Calculations on substitutional Be on the Sc site (Be_Sc) in cubic scandium oxide (24d site, 6-fold O coordination, mean distance 2.12 Å) with r2SCAN meta-GGA yield a distance from the Be atom to its nearest neighbour, O (charge 0) of 1.58 Å and a displacement of the Be atom from the lattice site (charge 0) of 0.80 Å.